C on O's site in hexagonal La2O3 [P-3m1] (net spin 1 μB at charge +5 and 0 μB at charge +4, in a metastable form at charge +4) was studied in r²SCAN (remark: one charge is never the lowest (negative U); an unsure charge correction; this method missed its lab check), where its transition level (5+/4+) above E$_v$ equals 1.76 eV and its transition level (5+/4+) below E$_c$ equals 2.46 eV. A cadmium-for-gallium substitution (CdGa) in β-Ga$_2$O$_3$ (Ga site with 6 O ligands, mean bond length 2.00 Å, net spin moment 1 μB when the charge is 0 and 0 μB when it is -1) was studied in DD-r2SCAN (remark: such barriers missed their lab check, and real ones can be far lower), where its classical barrier to electron trapping by the defect in charge state 0, from configuration-coordinate curves equals 1.27 eV and its Marcus-theory energy barrier to electron capture, initial charge 0 equals 1.94 eV. Within r2SCAN-D4/SMD//B3LYP-D4, the Si(NH$_2$)$_2$(OH)-NHSiH$_3$ + H$_3$PO$_4$ reaction in water (Si–N bond breaking, silicon nitride cluster model) (no added explicit water, 1 mol L⁻¹ etchant, associative reaction path) (remark: this method missed its lab check) is found to have a ΔG(separated reactants → reactant complex) at 25 °C of -35.9 kJ mol⁻¹, a Gibbs free energy of the first transition state (Si-O bond formation and H transfer) relative to the separated reactants at 25 °C of -12.1 kJ mol⁻¹, a Gibbs free energy of the first intermediate (adduct) relative to the separated reactants at 25 °C of -81.4 kJ mol⁻¹, a G(INT2, adduct) − G(separated reactants) at 25 °C of -49.6 kJ mol⁻¹, a G(TS3, H transfer) − G(isolated reactants) at 25 °C of -47.6 kJ mol⁻¹ and a Gibbs free energy change for forming the third intermediate (adduct) from the isolated reactants at 25 °C of -61.2 kJ mol⁻¹. SiHCl2 adsorbed on Si-terminated C54-TiSi2(111) precovered with 3.9 (Cp) per nm² (A = 1.82 nm²) was studied in r2SCAN+rVV10//rev-vdW-DF2 (remark: the same calculation in rev-vdW-DF2 missed its lab check on clean surfaces; the layer has a lower arrangement that the search missed), where its formation energy referenced to gas-phase HCl, SiH$_4$ and H$_2$ equals -1.41 eV. Within transition-state theory on rev-vdW-DF2//r2SCAN+rVV10, the reaction NH3(g) → NH2* + H* (dissociative adsorption; NH2 goes to the Ge atom and H to the Sn atom) at neighbouring atoms of two dimers in one row (bare Ge and bare Sn) on 2×1-reconstructed clean Ge(001) (surface supercell of 2.56 nm²) (remark: r2SCAN+rVV10 missed its lab check on barriers) is found to have a base-10 logarithm of the per-site rate (s⁻¹, per free site) of barrier crossing from the gas at 1 Torr and 300 °C of -1.8, a base-10 logarithm of the per-site rate (s⁻¹, per free site) of barrier crossing from the gas at 1 Torr and 400 °C of -1.2, a base-10 logarithm of the per-site rate (s⁻¹, per free site) of barrier crossing from the gas at 1 Torr and 500 °C of -0.8, a log k (base 10, s⁻¹) referenced to the adsorbed state, T = 300 °C of 0.8, a log k (base 10, s⁻¹) referenced to the adsorbed state, T = 400 °C of 2.5 and a log k (base 10, s⁻¹) referenced to the adsorbed state, T = 500 °C of 3.8. Sr- and Ta-codoped o-HfO$_2$ (Pca2₁), Sr at 6.25% and Ta at 12.5% of the cation sublattice (stress-free, one SQS (Hf$_{26}$Ta$_4$Sr$_2$O$_{64}$), homogeneous switching, polar layers become spacers and spacers become polar) was studied in r2SCAN+rVV10 (remark: not checked against measurements), where its switching barrier E$_b$ equals 52.1 meV per formula unit, its end-point energy difference of the switching path (final minus initial) at fixed dopant arrangement equals 4.2 meV per formula unit and its spontaneous polarisation along c, taken as half the switched charge equals 50.6 μC/cm². A surface Ti atom (bonded to 9 Ti, and to O and C of the adsorbate; level with the adsorbate-free surface's top heavy atom; one of 3 alike) beside reacted acetic acid (split into C2H3O (on Ti) and OH (on Ti)) on adsorbate-free Ti(0001) (at a coverage of 0.84/nm²) was studied in PBEsol ΔSCF on r2SCAN+rVV10 geometries (remark: its lab check passed, but had no case like this; other products may be lower), where its BE(Ti 2p3/2) relative to the Fermi edge with single-line experimental calibration equals 453.73 eV and its titanium 2p3/2 core-electron binding energy shift (ΔCEBE) from the same level in the substrate equals 0.00 eV. An N atom (in C6H19N3OTa; bonded to 2 C and Ta, and to Ga of the surface) of the adsorbed product of the step O-Ta(NMe2)4* + H2O → O-Ta(NMe2)3(OH)* + HNMe2 (earlier: Ta(NMe2)5 binds at O-H and loses NMe2 as HNMe2) on amorphous InGaZnO$_4$ surface with OH at an areal density of 6.9 nm⁻² (at a coverage of 0.86/nm²) was studied in HSE06 ΔSCF on r2SCAN+rVV10 geometries (remark: not checked against measurements; one small patch, and a learned potential made the glass; the surface is metastable, as it has a lower form; the product may have lower forms), where its nitrogen 1s core-level binding-energy shift relative to N bonded to 2 C and Ta in gaseous Ta[N(CH3)2]5, mean of 5 atoms of this kind equals 0.38 eV. Within DD-PBE0 on HSE06 geometries, a nitrogen–nitrogen defect pair (NO–NO) in ferroelectric orthorhombic HfO$_2$ (charge +1, spin 1/2, on the O site with 3 Hf at a mean 2.10 Å and the O site with 3 Hf at a mean 2.10 Å, about C1 symmetry, nucleus: N with 1 N at 1.37 Å and 2 Hf at 2.05 to 2.16 Å, part of the defect and with the most spin) (remark: the electron may be partly the host's own) is found to have a ¹⁴N isotropic hyperfine coupling constant of 19.2 MHz, an axial part b of the ¹⁴N hyperfine interaction (A∥ = a$_{iso}$ + 2b) of 28.4 MHz, a C$_Q$(¹⁴N) of -4.54 MHz and a ∫(ρ↑ − ρ↓) dV over the atom's Voronoi cell of 0.562 electrons. Within PBEsol ΔSCF on r2SCAN+rVV10 geometries, a surface Ta atom (bonded to 4 N, and to C of the adsorbate; 0.7 Å below the adsorbate-free surface's top heavy atom; one of 2 alike) beside reacted CF2 (split into C (on N and Ta) and 2 × F (on Ta)) on clean, distorted cubic TaN(100) surface (at a coverage of 0.65/nm²) (remark: its lab check passed, but had no case like this; the thin slab distorts; the surface is metastable, as it has a lower form; the slab is probably too thin, so it may be 0.4 eV off; its calibration, in a metal, may not carry over; other products may be lower) is found to have a BE(Ta 4f7/2) relative to the Fermi edge with single-line experimental calibration of 23.45 eV. The reaction H2(g) + CH3* → H* + CH4(g) (exchange with a surface group; the molecule's H atom bonds to the surface group's C atom, and the rest of the molecule stays on the surface) at a surface Ga atom on GaSb (110) surface, otherwise clean (neighbouring Sb site occupied by H, cell area 1.58 nm²) was studied in r2SCAN+rVV10, where its Bader net atomic charge on the reacting C atom, transition state equals -0.44 e. Within ωB97M-V/C-PCM//B3LYP-D4, the reaction in which H$_2$O$_2$ in water oxidizes the silicon–germanium bond of the SiGe model cluster Si(GeH$_3$)(OH)$_2$-GeH$_3$ (2 additional explicit water molecules, 1 M etchant, stepwise oxidation) (remark: this method missed its lab check; the change with temperature is unreliable; a lower path may exist; ωB97M-V's barriers for Ge and SiGe are far above those from measured etch rates) is found to have a log₁₀(k$_{TST}$/s⁻¹) per bond (80 °C, [etchant] = 1 M) of -3.6. A vacancy–gallium defect pair (VSi–GaSi) in zinc-blende Si$_{0.5}$Ge$_{0.5}$ [F$\bar{4}$3m, No. 216] (an ordered alloy, charge 0, spin 1/2, about C1 symmetry, nucleus: Ge with 3 Si at 2.40 to 2.41 Å, with the most spin) was studied in HSE06, where its ∫(ρ↑ − ρ↓) dV over the atom's Voronoi cell equals 0.419 electrons, its s-orbital spin population in the atom's PAW sphere equals 0.042 electrons, its l = 1 component of the spin population in the atom's PAW sphere equals 0.191 electrons and its atomic d spin population ρ$_d$ (PAW sphere) equals -0.001 electrons. An In atom (bonded to 6 O; 3.52 Å from the defect) at interstitial H (charge +1; as a hydroxyl; nearest metals Ga at 2.5 Å, Ga at 2.5 Å, Ga at 3.3 Å, Zn at 3.4 Å and Ga at 3.5 Å) in amorphous In-Ga-Zn-O (In:Ga:Zn = 1:3:2) was studied in LAK on r2SCAN geometries (remark: such values missed their lab check, which had only other elements; a learned potential made the glass), where its ¹¹⁵In C_Q equals 374 MHz. Palladium in an interstitial position (Pd$_{\mathrm{i}}$) in zinc-blende BP [F$\bar{4}$3m, No. 216] was studied in G0W0 from r2SCAN + r2SCAN relaxation energies (remark: a lower state may be missing; less sure for a partly filled d or f shell; not converged with the cell's size; not checked against measurements), where its donor level (+/0) above E$_v$ equals 0.22 eV. Within r2SCAN with HSE06 band edges, gold in an interstitial position (Au$_{\mathrm{i}}$) in wurtzite BeO [P6$_3$mc, No. 186] (remark: a lower state may be missing; the carriers may be the host's own; the guest may have taken a host atom's site) is found to have a zero-phonon line for hole capture in charge state -1 of 5.93 eV, a relaxation energy E$_{rel}$ (hole capture, initial charge -1) of 2.62 eV, a mean phonon energy ħω for hole capture at q = -1 of 57 meV, a crossing-point barrier for nonradiative multiphonon hole capture by the center in charge state -1 of 1.04 eV and a PL band width W(300 K) for hole capture by the -1 state of 1.02 eV.